Crystal  System  Functional  Remark  Classical thermal barrier for hole capture from the 1D configuration-coordinate model, starting charge state +2 [eV]  Activation barrier for capture of a hole at charge +2, Marcus model [eV]
baddeleyite-type HfO₂  H interstitial adjacent to a N interstitial, N↑ − N↓ equivalent to 1 μB at q = +3 and 0 μB at q = +2, higher-lying local minimum at q = +2  HISS  the pair isn't bound at some charges; the host also self-traps holes; such barriers missed their lab check, and real ones can be far lower  0.03  0.02